DFT results

beta-gallium oxide in C2/m, argon at an interstitial site by r2SCAN meta-GGA -> distance from the Ar atom to its nearest neighbour, O (charge 0) 2.31 Å